First-principles data

formula; symmetry; functional; result
Ba2SrRhO6; Fm-3m; r²SCAN; "formation energy relative to the convex hull 10 meV/atom; cohesive energy of the solid 5.01 eV/atom; theoretical density 5.97 g/cc"
Ni9AlB8; Cmcm; r²SCAN; "shear modulus G 99.9 GPa; Young's modulus 265 GPa; Poisson coefficient 0.33; theoretical density 7.02 g/cc; bulk modulus of elasticity 254 GPa; universal anisotropic index 0.14"
Zr2Au4Zn3; C2/m; r²SCAN; density of states at the Fermi energy 0.41 per eV per atom
TaC2H6SeCl5; Cmc21; r²SCAN+rVV10; "electric field gradient (EFG) Vzz at tantalum nuclei 16.3 ×10²¹ V/m²; tantalum electric field gradient (EFG) asymmetry parameter 0.09; absolute value of eQV_zz/h at the tantalum nucleus 1252 MHz; highest-frequency Ta NQR line 268 MHz; electric field gradient (EFG) Vzz at carbon nuclei 3.37 ×10²¹ V/m²; carbon electric field gradient (EFG) asymmetry parameter 0.03"